uncharged aqueous species [Zr(C7H5O2)(OH)3(H2O)2], distorted octahedral, singlet, ligand bound by 1 carboxyl O; ligand, in any protonation state: benzoate by ωB97M-V/SMD//B3LYP-D4 with no outer waters => energy of the highest occupied molecular orbital -9.540 eV, LUMO energy level (E_LUMO, potentially a diffuse state) 0.519 eV, solvation free energy (continuum model) -145.7 kJ/mol, μ 9.57 D
Mo(CO)6/β-Si3N4(0001) (clean surface), coverage 0.67 per nm², intact by r²SCAN+rVV10 (remark: the surface is metastable, as it has a lower form; at best metastable, as a reacted form is lower in r2SCAN+rVV10) => net charge of the adsorbed species by Bader partitioning -0.24 e, VL shift upon adsorption -0.14 eV
oxidative attack of aqueous H2O2, together with HF, on the Si–Ge bond of the SiGe model cluster SiH3-GeH3, 3 further explicit waters, etchant at 1 mol/L, its parts already together, an alternative to the lowest path found, one-step oxidation by LC-ωPBE-D3(BJ)/SMD//B3LYP-D4 (remark: this method missed its lab check; ωB97M-V's barriers for Ge and SiGe are far above those from measured etch rates) => largest free energy barrier at 25 °C measured from the reactants or any preceding minimum 155.2 kJ/mol
zinc oxide, Tc at the Zn position, charge +2, spin 1/2, about Cs symmetry, nucleus: Zn with 4 O at 1.91 to 2.19 Å, 3.02 Å from the atom with the most spin by r²SCAN on HSE06 geometries (remark: the ground state is unsure) => zinc-67 nuclear quadrupole coupling constant (NQCC) 39.7 MHz, ∫(ρ↑ − ρ↓) dV over the atom's Voronoi cell 0.010 electrons
quartz-type GeO2, H–Hf defect pair (H_i–Hf_Ge), charge 0, spin 1/2, about C1 symmetry, nucleus: Hf with 4 O at 1.91 to 2.02 Å, part of the defect, 3.07 Å from the atom with the most spin by PBEsol on HSE06 geometries (remark: this charge is never the stable one; the isotropic part lacks core polarization) => isotropic hyperfine coupling constant of ¹⁷⁷Hf 65.0 MHz, dipolar ¹⁷⁷Hf hyperfine coupling constant T (A∥ = a_iso + 2T) 4.90 MHz
pristine p(2×2)-reconstructed Si(100) with buckled dimers, Mg atom (in C5H5Mg; bonded to 5 C, and to 2 Si of the surface) of the adsorbed product of the step MgCp2 → Mg(C5H5)* + C5H5*, coverage 0.85 per nm² by r²SCAN on r²SCAN+rVV10 geometries (remark: the product may have lower forms) => net Bader charge of the magnesium atom in the ground state 1.56 e, Bader charge of Mg with the core hole (hole charge included) 1.50 e, ΔN_Bader of the adsorbate (core-hole state minus ground state, overestimates charge transfer) 0.75
a-SiO2 with 4.1 surface OH sites per nm², gain peak (mostly the antisymmetric C-H stretch of CH3 bonded to C) in the infrared difference spectrum (after less before, reacting groups only, field normal to the surface, 20 cm-1 line width) of the step O-H* + (O)2Hf(NEtMe)2* → (O)3Hf(NEtMe)* + HNEtMe (earlier: Hf(NEtMe)4 binds at O-H and loses NEtMe as HNEtMe, then the grafted group loses NEtMe as HNEtMe to another O-H), 1.5 nm² cell by r²SCAN+rVV10 (remark: not checked against measurements; one small patch, and a learned potential made the glass; the product may have lower forms) => integrated absorption intensity A gained per cell, as for one IR line of equal height 14 km/mol
bare Ir(111) surface, band of the bend of CH bonded to two C, Ir and Ru (the 3rd highest in wavenumber of 3 such; 2 modes per cell) at the reacting site after the step Ru(EtCp)2 → C14H17Ru* + H* (Ru(EtCp)2 dissociates at a C-H bond of an ethyl's CH3), 1.0 nm² cell by r²SCAN+rVV10 (remark: such values missed their lab check in r2SCAN+rVV10; the product may have lower forms) => intensity-weighted band centre (harmonic) 499 cm^-1, harmonic wavenumber ν̃ of the deuterated analogue (D instead of H) 437 cm^-1
diamond-cubic Ge (Fd-3m) with 3.12% of its atoms replaced by Cd (1.4×10²¹ cm⁻³), periodic array of neutral dopants, at the undoped r2SCAN lattice, no spin-orbit coupling, conduction band edge taken at L by HSE06 on r²SCAN geometries (remark: this method missed its lab check) => optical band gap widening of the undoped host with the same number of holes in the rigid-band model 1.288 eV, optical hole mass with E_F shifted rigidly in the undoped host bands to give the same hole count 0.357 m0, unscreened plasmon energy of the undoped host at matched hole density in the rigid-band approximation (RBA) 3.25 eV
wurtzite Zn0.67Mg0.33O with uncompensated vacancies on 4.17% of the O sites, stress-free, one quasi-random Zn32Mg16O46 cell, lowest unconstrained path found for polarization reversal in 48 formula units by HSE06 on r²SCAN+rVV10 geometries (remark: the saddle is unconfirmed) => calculated energy band gap (at the transition state) 2.5 eV
gas-phase ion-pair formation e⁻ + Te(NH2)(NEt2) → Te(NH2)⁻ + NEt2⁺ (rearranged) + e⁻ by CCSD(T)//ωB97X-D3(BJ) (remark: not checked against measurements) => thermochemical reaction threshold ΔE(0 K) 5.41 eV
cell of 16 MgO formula units in the NaCl structure with 1 Cd substituting for Mg, stress-free, space group Im-3m, pseudocubic axes a ≤ b ≤ c by r²SCAN+rVV10 (remark: this method missed its lab check) => frequency of the soft mode polarized along a 343 cm^-1, frequency of the b-polarised soft phonon 343 cm^-1, soft-mode wavenumber along c 343 cm^-1, soft-mode dielectric strength normalised to the sum over all polar phonons (E ∥ a) 0.34, soft-mode dielectric strength normalised to the sum over all polar phonons (E ∥ b) 0.34, relative weight of the soft mode in the phonon part of the permittivity (E ∥ c) 0.34
AlN, vacancy–O defect pair (VAl–ON), charge -1, C1 but nearly Cs symmetry, atom: the defect's O, with 3 Al as neighbours by HSE06 at r²SCAN's lattice => Einstein frequency along the stiffest axis (all other atoms fixed) 621 cm^-1
Rh(110) with one Rh atom 4.0 Å below the surface replaced by Ir by rev-vdW-DF2 (remark: this method missed its lab check on pure metals) => substitution energy E_sub (Ir on the Rh site, elemental solid reference states) -0.07 eV, E_segr from a like site at 5.2 Å depth to this site (negative if exothermic) -0.01 eV
monoclinic HfO2 in No. 14, La–C defect pair (LaHf–CO), in its lowest form at each charge by HSE06 (remark: the supercell may bias an open shell's anisotropy; not checked against measurements) => algebraically smallest eigenvalue of P_ij, the elastic dipole tensor, in the 0 charge state (positive if the crystal expands) 17.7 eV, middle principal value of the elastic dipole tensor P_ij at q = 0 (positive = expands the crystal) 24.7 eV, elastic dipole tensor, max. principal value (q = 0, > 0 for expansion) 33.0 eV
monoclinic ZrO2, O–Ti defect pair (O_i–Ti_Zr), charge -1, spin 1/2, about C1 symmetry, nucleus: Ti with 7 O at 1.84 to 2.61 Å, part of the defect, 3.64 Å from the atom with the most spin by DD-PBE0 on HSE06 geometries (remark: not checked against measurements; this charge is never the stable one; the sign means little, as η is near 1) => nuclear quadrupole coupling constant C_Q of ⁴⁷Ti -25.9 MHz